First-principles data

r²SCAN molecular dynamics run on Ir(111), with a quarter layer of O in fcc hollows (2×2), recoil ejection of IrO from the surface, kick along the outward normal to the group IrO as a whole with ligands that it shared with its neighbours, which has 9 Ir-Ir and 2 O-Ir bonds to the surface and whose Ir lies 1.22 Å below the highest atom, 1.02 nm² cell at 0 K, one trajectory after a recoil of 9.908 eV finished: IrO displacement along the outward normal at t = 202.57 fs = 3.51 angstrom, IrO displacement along the outward normal at t = 258.25 fs = 4.00 angstrom
LAK on r²SCAN geometries run on amorphous indium gallium oxide with an atomic In:Ga ratio of 1:1, H atom (neighbours In at 1.68 Å (which has 3 O); nearest O at 2.53 and 2.63 Å) at interstitial H (charge -1; as H on metal; nearest metals In at 1.7 Å, Ga at 2.7 Å, In at 2.8 Å, Ga at 2.8 Å and Ga at 3.4 Å) (remark: such values missed their lab check, which had only other elements; a learned potential made the glass; usually not the lowest form at this charge) finished: quadrupolar coupling C_Q(²H) = 0.080 MHz, quadrupole asymmetry parameter η = 0.01